Calculated properties

With optB88-vdW//rev-vdW-DF2, we obtain for the surface reaction Al(CH₃)₃Cl_ads → Al(CH₃)₃_ads + Cl_ads on single-crystal Ru(0001) (remark: this method puts whole depositions too far uphill; a bond is so stretched that an adsorbate may be little more than its pieces) a reaction energy relative to isolated adsorbed species, without coadsorbate interactions of 0.25 eV.
With optB88-vdW//rev-vdW-DF2, we obtain for the reaction SiIOC(CH3)(CHC(CH3)(O))* → SiOC(CH3)(CHC(CH3)(O))* + I* on Si-terminated MnP-type RhSi(011) (axes b < a < c) (remark: not checked against measurements) a reaction energy relative to isolated adsorbed species, without coadsorbate interactions of 0.49 eV.
With rev-vdW-DF2//r²SCAN+rVV10, we obtain for the reaction MoCl5 → MoCl4* + Cl* at a full inhibitor layer of aniline (bound by aniline → C6H6N* + H*; 1.4 per nm²), less one molecule per cell, on dried a-SiO₂ substrate with strained Si exposed at the surface and free OH at 1.4 groups/nm² (surface cell area 1.45 nm²) (remark: not checked against measurements; one patch of a glass that a learned potential made; the slab has a lower form) a ΔE, separated reactants → adsorbed products of -1.75 eV.
Calculations on the reaction Ti(HN(CH3)2)(N(CH3)2)N* → Ti(N(CH3)2)N* + HN(CH3)2* on N/Ti-terminated TiN(100) with optB88-vdW//rev-vdW-DF2 (remark: this method puts whole depositions too far uphill) yield a reaction energy relative to isolated adsorbed species, without coadsorbate interactions of 0.55 eV.
With r²SCAN+rVV10//rev-vdW-DF2, we obtain for the reaction Ir(Me-amd)(CO)2* → Ir(Me-amd)(CO)* + CO* on Al/Ir-terminated IrAl(110) (Me-amd: N,N'-dimethylacetamidinate) (remark: this method puts whole depositions too far uphill) a reaction energy relative to isolated adsorbed species, without coadsorbate interactions of -0.95 eV.
Calculations on the reaction N2H4* → NH2NH* + H* on Mo(110) precovered with 7.1 NH per nm² (1.12 nm² cell) with r²SCAN+rVV10//rev-vdW-DF2 (remark: not checked against measurements; the layer rearranges into a lower form than its reference; the layer has a lower arrangement that the search missed; the search may have missed a lower arrangement of the layer) yield a reaction energy relative to isolated adsorbed species, without coadsorbate interactions of -1.30 eV.
With optB88-vdW//r²SCAN+rVV10, we obtain for the reaction Cl* + BuSH → SBu* + HCl (BuSH = butanethiol) on chlorinated monoclinic HfO₂(1̄11) surface with 2.3 terminal and 6.9 bridging Cl atoms per nm² (surface cell area 1.31 nm²) (remark: not checked against measurements; includes the strain of a crowded layer) a ΔE, separated reactants → adsorbed products of 0.01 eV, a net reaction energy with reactants and products at infinite separation of 0.39 eV and an energy of desorption of the volatile product of 0.38 eV.
With optB88-vdW//rev-vdW-DF2, we obtain for the reaction SiO* → O* + Si* on Al-terminated Al3Ta(110) (remark: not checked against measurements) a reaction energy relative to isolated adsorbed species, without coadsorbate interactions of -0.32 eV.
Calculations on the reaction Al(N(CH3)2)(CH3)* → Al(N(CH3)2)* + CH3* on W(110) with optB88-vdW//rev-vdW-DF2 (remark: this method puts whole depositions too far uphill) yield a reaction energy relative to isolated adsorbed species, without coadsorbate interactions of -0.02 eV.
With rev-vdW-DF2, we obtain for H transfer to the surface, SiH₃OC(CF₃)(CHC(CF₃)(O))* → SiH₂OC(CF₃)(CHC(CF₃)(O))* + H*, on Rh(211) (remark: not checked against measurements) a reaction energy relative to isolated adsorbed species, without coadsorbate interactions of -1.49 eV.
Calculations on BOC(CH₃)(CHC(CH₃)(O))_ad → acac_ad + B_ad on iridium (211) (acac: acetylacetonate) with RPBE//rev-vdW-DF2 (remark: not checked against measurements) yield a reaction energy relative to isolated adsorbed species, without coadsorbate interactions of 0.11 eV.
Calculations on the etch step (*Si)2SiBr2 → the surface without it + SiBr2(g) (SiBr2 leaving; once the site has reacted with 1 HBr) on (111) surface of silicon with one Br atop every top-layer Si atom (1.15 nm² supercell) with RPBE//r²SCAN+rVV10 (remark: r2SCAN+rVV10 missed its lab check on desorption; includes the strain of a crowded layer; other bonds change too) yield a ΔE to the separated products of -1.29 eV and an E_des(product) of -0.22 eV.
Calculations on the reaction CH2C* → CH2* + C* on Sc/Si-terminated ScSi(010) (axes c < a < b) with r²SCAN+rVV10//rev-vdW-DF2 (remark: not checked against measurements; the program warned about an electronic state) yield a reaction energy relative to isolated adsorbed species, without coadsorbate interactions of 0.97 eV.
With r²SCAN+rVV10//rev-vdW-DF2, we obtain for IrI₃* ⟶ IrI₂* + I* at the Si-terminated (011) facet of IrSi (lattice constants b < a < c) (remark: this method puts whole depositions too far uphill) a reaction energy relative to isolated adsorbed species, without coadsorbate interactions of -0.46 eV.
Calculations on Al(CH₃)I* → Al(CH₃)* + I* on the Al-terminated θ-CuAl₂(001) surface with optB88-vdW//rev-vdW-DF2 (remark: this method puts whole depositions too far uphill) yield a reaction energy relative to isolated adsorbed species, without coadsorbate interactions of 0.32 eV.
With optB88-vdW//rev-vdW-DF2, we obtain for the step c-[CH₂CH₂CH₂CHCH₂CH₂CHCH](ad) → cod(ad) + H(ad) on the (111) facet of Cu (cod: 1,5-cyclooctadiene) (remark: not checked against measurements) a reaction energy relative to isolated adsorbed species, without coadsorbate interactions of -0.13 eV.
Calculations on CH₂CHNCH₂(a) → CH₂CNCH₂(a) + H(a) on the Si-terminated (111) face of NiSi₂ with rev-vdW-DF2 (remark: not checked against measurements) yield a reaction energy relative to isolated adsorbed species, without coadsorbate interactions of 0.62 eV.
Calculations on the reaction O-H* + O-Hf(NEtMe)3* → (O)2Hf(NEtMe)2* + HNEtMe (later ligand exchange; following O-H* + Hf(NEtMe)4 → O-Hf(NEtMe)3* + HNEtMe; the grafted Hf is bonded to two O and one OH of the surface) on hydroxylated monoclinic ZrO2(001), with 7.5 bridging OH per nm² (1.07 nm² cell) with r²SCAN+rVV10 (remark: not checked against measurements) yield an E_rxn to fully separated products of 0.46 eV, an energy change of reaction to the separated products at the most favorable site identified of 0.38 eV, a ΔE_rxn (adsorbed products, before desorption) of -0.89 eV and an energy required to desorb the gaseous product of 1.35 eV.
Calculations on cyclo[CH(SiCl)CHCHCHCH]* ⟶ (Cp)* + SiCl* on NiSi(111) with mixed Ni/Si termination with RPBE//rev-vdW-DF2 (remark: not checked against measurements) yield a reaction energy relative to isolated adsorbed species, without coadsorbate interactions of -0.90 eV.
With RPBE//rev-vdW-DF2, we obtain for the reaction TaH3Cp2* → TaH2Cp2* + H* on Si-terminated TaSi2(10-12) (remark: this method puts whole depositions too far uphill) a reaction energy relative to isolated adsorbed species, without coadsorbate interactions of -0.78 eV.
Calculations on the reaction Mg-O + H2O → Mg-OH + H-O of one molecule with one Mg-O bond in amorphous MgSiO3 (at one 1.99 Å bond picked as typical, with the attacked Mg bonded to 5 O, and the leaving O to 1 Si and 2 Mg at angles of 121° and 145° to the bond) with r²SCAN+rVV10 (remark: this method missed its lab check on reaction energies; a learned potential made the glass; other bonds change too; the search is unsure in glasses with a metal; the attacked bond doesn't fully break; the product is barely a minimum) yield an overall reaction energy from the free gas molecule and guest-free glass to the product (negative if downhill) of 0.42 eV.
Calculations on the reaction NbCp(CO)3* → NbCp(CO)2* + CO* on Si-terminated NbSi2(10-12) with RPBE//rev-vdW-DF2 (remark: this method puts whole depositions too far uphill; the surface itself rearranges) yield a reaction energy relative to isolated adsorbed species, without coadsorbate interactions of -0.55 eV.
With optB88-vdW//rev-vdW-DF2, we obtain for SiF₃CH₃(ads) → CH₃(ads) + SiF₃(ads) on hexagonal MoSi₂(101̄1) (Si termination) (remark: not checked against measurements) a reaction energy relative to isolated adsorbed species, without coadsorbate interactions of -0.17 eV.
With RPBE//rev-vdW-DF2, we obtain for the elementary step *SiO → *O + *Si on the Al-terminated (100) surface of RuAl (remark: not checked against measurements) a reaction energy relative to isolated adsorbed species, without coadsorbate interactions of -0.02 eV.